Calculated properties

Calculations on a (110) slab of Sm-Au-Bi compound Sm₃Au₃Bi₄ (space group I4̄3d, No. 220) with r2SCAN (remark: may be polar) yield a surface energy of 0.86 J/m². With r2SCAN, we obtain for the (010) surface of SrMg3GeN4 (space group Cm) a surface energy of 1.55 J/m². With r2SCAN, we obtain for a (120) slab of Ag₃PS₄ (space group Pmn2₁, No. 31) a surface energy of 0.21 J/m². With r²SCAN+rVV10, we obtain for a (101) slab of ISb (space group C2/m, No. 12) a surface energy of 0.15 J/m². Calculations on a (001) slab of AgIn₂SbTe₂ (space group I4̄m2, No. 119) with r²SCAN+rVV10 (remark: may be polar) yield a surface energy of 0.83 J/m². Calculations on a (101̄1) slab of Al₃BC (space group P6₃/mmc, No. 194) with r2SCAN yield a surface energy of 1.95 J/m². With r²SCAN+rVV10, we obtain for a (001) slab of lithium hafnium selenide Li₂HfSe₃ (space group C2/m, No. 12) (remark: may be polar) a surface energy of 1.19 J/m². With r²SCAN+U, we obtain for a (112) slab of alpha-F₄Mn a surface energy of 0.25 J/m². With r2SCAN, we obtain for a (011) slab of calcium rhodium arsenide CaRh₅As₃ (space group Cmcm, No. 63) a surface energy of 1.28 J/m². With r2SCAN, we obtain for a (210) slab of Th-Mg compound ThMg₂ (space group Fd3̄m, No. 227) a surface energy of 1.11 J/m². Calculations on a (210) slab of Fe-Pt compound Fe₄Pt (space group I4/m, No. 87) with r2SCAN yield a surface energy of 2.37 J/m². Calculations on a (111) slab of Ag₄O₄STe (space group P2₁3, No. 198) with r2SCAN (remark: may be polar) yield a surface energy of 0.50 J/m². With r2SCAN, we obtain for a (100) slab of Au-In-Bi compound Au₃InBi₂ (space group Cmcm, No. 63) a surface energy of 0.46 J/m². With r2SCAN, we obtain for a (131) slab of yttrium cobalt oxide Y₃CoO₆ (space group Cmc2₁, No. 36) (remark: may be polar) a surface energy of 1.18 J/m². Calculations on a (111) slab of titanium aluminum antimonide Ti₁₀Al₃Sb₃ (space group Fmm2, No. 42) with r2SCAN yield a surface energy of 1.73 J/m². With r2SCAN, we obtain for the (11-1) surface of Sr2CaMoO6 (space group P21/c) a surface energy of 1.04 J/m². With r2SCAN, we obtain for a (101) slab of Ag₂GeMnS₄ (space group I4̄, No. 82) (remark: may be polar) a surface energy of 0.49 J/m². With r2SCAN, we obtain for a (110) slab of Dy-Mg compound DyMg (space group Pm3̄m, No. 221) a surface energy of 1.04 J/m². With r2SCAN, we obtain for a (011̄2) slab of Mn-Ir-Ga compound MnIr₂Ga₄ (space group R3̄m, No. 166) a surface energy of 1.27 J/m². With r2SCAN, we obtain for a (112̄) slab of Ca₃Cr₂LaO₁₂Ti₂ (space group P1, No. 1) a surface energy of 1.33 J/m². Calculations on the (010) surface of Ti10Ga3Sb3 (space group Fmm2) with r2SCAN yield a surface energy of 1.75 J/m². Calculations on a (321) slab of Fe-Co compound FeCo₇ (space group Im3̄m, No. 229) with r2SCAN yield a surface energy of 2.72 J/m². With r2SCAN, we obtain for a (0001) slab of INSr₂ (space group R3̄m, No. 166) a surface energy of 0.41 J/m². With r²SCAN+rVV10, we obtain for a (110) slab of lead cadmium selenide Pb₃CdSe₄ (space group Pm3̄m, No. 221) a surface energy of 0.41 J/m².